Computed values

At the DFT (r2SCAN) level, CdZnSi2P4 in I-4 shows a Cd root mean square displacement (1D RMSD) at 298 K of 0.101 angstrom, a Zn root mean square displacement (1D RMSD) at 298 K of 0.098 angstrom, a Si root mean square displacement (1D RMSD) at 298 K of 0.078 angstrom and a P root mean square displacement (1D RMSD) at 298 K of 0.081 angstrom. At the r2SCAN+U level, Cs2CoSiO4 in Cmc21 shows a Cs root mean square displacement (1D RMSD) at 298 K of 0.133 angstrom, a Co root mean square displacement (1D RMSD) at 298 K of 0.109 angstrom, a Si root mean square displacement (1D RMSD) at 298 K of 0.104 angstrom and an O root mean square displacement (1D RMSD) at 298 K of 0.131 angstrom. According to DFT (r2SCAN), β-MoNi₄ has a Mo root mean square displacement (1D RMSD) at 298 K of 0.056 angstrom and a Ni root mean square displacement (1D RMSD) at 298 K of 0.064 angstrom. At the r2SCAN+rVV10 level, CsTmCdTe₃ in Cmcm, #63 shows a Cs root mean square displacement (1D RMSD) at 298 K of 0.159 angstrom, a Tm root mean square displacement (1D RMSD) at 298 K of 0.114 angstrom, a Cd root mean square displacement (1D RMSD) at 298 K of 0.133 angstrom and a Te root mean square displacement (1D RMSD) at 298 K of 0.117 angstrom. At the DFT (r2SCAN) level, Ba10(PO4)6S in P-3 shows a Ba root mean square displacement (1D RMSD) at 298 K of 0.102 angstrom, a P root mean square displacement (1D RMSD) at 298 K of 0.086 angstrom, an O root mean square displacement (1D RMSD) at 298 K of 0.128 angstrom and a S root mean square displacement (1D RMSD) at 298 K of 0.107 angstrom. According to DFT (r2SCAN), EuFe4Al8 in I4/mmm has a Eu root mean square displacement (1D RMSD) at 298 K of 0.070 angstrom, a Fe root mean square displacement (1D RMSD) at 298 K of 0.066 angstrom and an Al root mean square displacement (1D RMSD) at 298 K of 0.077 angstrom. According to DFT (r2SCAN), Ba₃P₃N₇ in P2/c, #13 has a Ba root mean square displacement (1D RMSD) at 298 K of 0.083 angstrom, a P root mean square displacement (1D RMSD) at 298 K of 0.062 angstrom and a N root mean square displacement (1D RMSD) at 298 K of 0.079 angstrom. At the DFT (r2SCAN) level, MgAlCrS₄ in Imma, #74 shows a Mg root mean square displacement (1D RMSD) at 298 K of 0.091 angstrom, an Al root mean square displacement (1D RMSD) at 298 K of 0.087 angstrom, a Cr root mean square displacement (1D RMSD) at 298 K of 0.076 angstrom and a S root mean square displacement (1D RMSD) at 298 K of 0.082 angstrom. At the r2SCAN+rVV10 level, BaSnP₂Se₈ in P3̄, #147 shows a Ba root mean square displacement (1D RMSD) at 298 K of 0.145 angstrom, a Sn root mean square displacement (1D RMSD) at 298 K of 0.109 angstrom, a P root mean square displacement (1D RMSD) at 298 K of 0.100 angstrom and a Se root mean square displacement (1D RMSD) at 298 K of 0.130 angstrom. According to r2SCAN+U+rVV10, Co(NO3)2·2H2O in P21/c has a Co root mean square displacement (1D RMSD) at 298 K of 0.105 angstrom, a N root mean square displacement (1D RMSD) at 298 K of 0.113 angstrom, a H root mean square displacement (1D RMSD) at 298 K of 0.206 angstrom and an O root mean square displacement (1D RMSD) at 298 K of 0.133 angstrom. At the DFT (r2SCAN) level, ScNbCo2Bi2 in Pmn21 shows a Sc root mean square displacement (1D RMSD) at 298 K of 0.076 angstrom, a Nb root mean square displacement (1D RMSD) at 298 K of 0.065 angstrom, a Co root mean square displacement (1D RMSD) at 298 K of 0.069 angstrom and a Bi root mean square displacement (1D RMSD) at 298 K of 0.067 angstrom. According to DFT (r2SCAN), RbY(SeO₃)₂ in Pnma, #62 has a Rb root mean square displacement (1D RMSD) at 298 K of 0.134 angstrom, an Y root mean square displacement (1D RMSD) at 298 K of 0.103 angstrom, a Se root mean square displacement (1D RMSD) at 298 K of 0.117 angstrom and an O root mean square displacement (1D RMSD) at 298 K of 0.141 angstrom. According to DFT (r2SCAN), Sc₅Sb₃S in P6₃/mcm, #193 has a Sc root mean square displacement (1D RMSD) at 298 K of 0.086 angstrom, a Sb root mean square displacement (1D RMSD) at 298 K of 0.080 angstrom and a S root mean square displacement (1D RMSD) at 298 K of 0.079 angstrom. According to DFT (r2SCAN), chalcopyrite TlCuS₂ in I4̄2d, #122 has a Tl root mean square displacement (1D RMSD) at 298 K of 0.118 angstrom, a Cu root mean square displacement (1D RMSD) at 298 K of 0.128 angstrom and a S root mean square displacement (1D RMSD) at 298 K of 0.106 angstrom. At the DFT (r2SCAN) level, CsTe₂O₆ in R3̄m, #166 shows a Cs root mean square displacement (1D RMSD) at 298 K of 0.143 angstrom, a Te root mean square displacement (1D RMSD) at 298 K of 0.060 angstrom and an O root mean square displacement (1D RMSD) at 298 K of 0.097 angstrom. According to r2SCAN+rVV10, CsNdZnTe₃ in Cmcm, #63 has a Cs root mean square displacement (1D RMSD) at 298 K of 0.165 angstrom, a Nd root mean square displacement (1D RMSD) at 298 K of 0.121 angstrom, a Zn root mean square displacement (1D RMSD) at 298 K of 0.138 angstrom and a Te root mean square displacement (1D RMSD) at 298 K of 0.121 angstrom. According to r2SCAN+U, Sc2TiVO6 in R3 has a Sc root mean square displacement (1D RMSD) at 298 K of 0.065 angstrom, a Ti root mean square displacement (1D RMSD) at 298 K of 0.061 angstrom, a V root mean square displacement (1D RMSD) at 298 K of 0.060 angstrom and an O root mean square displacement (1D RMSD) at 298 K of 0.071 angstrom. At the DFT (r2SCAN) level, ordered Ba₀.₈Sr₀.₂O in I4/m, #87 shows a Ba root mean square displacement (1D RMSD) at 298 K of 0.096 angstrom, a Sr root mean square displacement (1D RMSD) at 298 K of 0.096 angstrom and an O root mean square displacement (1D RMSD) at 298 K of 0.114 angstrom. According to r2SCAN+U, V2Si2O7 in Fd-3m has a V root mean square displacement (1D RMSD) at 298 K of 0.078 angstrom, a Si root mean square displacement (1D RMSD) at 298 K of 0.047 angstrom and an O root mean square displacement (1D RMSD) at 298 K of 0.060 angstrom. According to DFT (r2SCAN), SrBiO₂Cl in Cmcm, #63 has a Sr root mean square displacement (1D RMSD) at 298 K of 0.103 angstrom, a Bi root mean square displacement (1D RMSD) at 298 K of 0.092 angstrom, an O root mean square displacement (1D RMSD) at 298 K of 0.103 angstrom and a Cl root mean square displacement (1D RMSD) at 298 K of 0.146 angstrom. At the DFT (r2SCAN) level, tetragonal magnesium hydride shows a Mg root mean square displacement (1D RMSD) at 298 K of 0.096 angstrom and a H root mean square displacement (1D RMSD) at 298 K of 0.154 angstrom. At the r2SCAN+U level, Rb₂CoF₄ in I4/mmm, #139 shows a Rb root mean square displacement (1D RMSD) at 298 K of 0.118 angstrom, a Co root mean square displacement (1D RMSD) at 298 K of 0.088 angstrom and a F root mean square displacement (1D RMSD) at 298 K of 0.121 angstrom. At the r2SCAN+rVV10 level, RbMg₄Sb₃ in P4/mmm, #123 shows a Rb root mean square displacement (1D RMSD) at 298 K of 0.188 angstrom, a Mg root mean square displacement (1D RMSD) at 298 K of 0.125 angstrom and a Sb root mean square displacement (1D RMSD) at 298 K of 0.113 angstrom. At the DFT (r2SCAN) level, Y₂GaSbO₇ in Imma, #74 shows an Y root mean square displacement (1D RMSD) at 298 K of 0.079 angstrom, a Ga root mean square displacement (1D RMSD) at 298 K of 0.060 angstrom, a Sb root mean square displacement (1D RMSD) at 298 K of 0.049 angstrom and an O root mean square displacement (1D RMSD) at 298 K of 0.073 angstrom.